1. RbAuCl4 in C2/c: DFT (PBE) calculated minimum vertical gap between the valence and conduction bands 1.98 eV
2. orthorhombic BaLa2In2Se7 in Pbam, geometry optimized at the r²SCAN+rVV10 level: G0W0 from r2SCAN calculated minimum vertical gap between the valence and conduction bands 1.93 eV